Simulation summary

Formula & Case & Functional & Remark & Result \\
\hline
Ga dangling bond back-bonded to three As atoms near the Al$_{2}$O$_{3}$/In$_{0.5}$Ga$_{0.5}$As(110) interface & 1.2 Å into the In0.5Ga0.5As from interface 1, the upper (110) face of In0.5Ga0.5As against Al2O3, total charge 0, reaction: Ga• + NH3 → Ga-NH2 + H & r²SCAN+rVV10 & one path at one site in one model; the released atom ends up bonded, not free; not checked against measurements & forward activation energy 1.04 eV \\
O vacancy near the interface of SiO$_{2}$ on polar 4H-SiC surfaces & 3.5 Å into the amorphous SiO2 from interface 1, the Si face, (0001), of 4H-SiC against SiO2, total charge 0, reaction: Si-Si + a free H atom → Si• + H-Si, or a bridge of H & RPBE & one path at one site in one model; the start is hardly a minimum; the reactants have a lower arrangement; not checked against measurements & forward activation energy 0.01 eV \\
regular gallium–oxygen bond near the interface of amorphous SiO$_{2}$ on β-Ga$_{2}$O$_{3}$(-201) & 0.0 Å into the β-Ga2O3 from interface 1, total charge 0, reaction: Ga-O + HF → Ga-F + H-O & HISS & one path at one site in one model; a route with other bond changes is lower; may include a change elsewhere in the stack; not checked against measurements & forward activation energy 1.40 eV; barrier height for the reverse reaction 1.30 eV \\
a Ge dangling bond (backed by two Ge and one O) near the interface of HfO2 on Ge(001) & 0.4 Å into the Ge from interface 2, the lower (001) face of Ge against HfO2, total charge 0, reaction: Ge-H → H in one of that atom's back bonds & r2SCAN & one path at one site in one model; not checked against measurements & forward activation energy 1.42 eV; barrier height for the reverse reaction 0.55 eV; reaction energy, ΔE 0.87 eV \\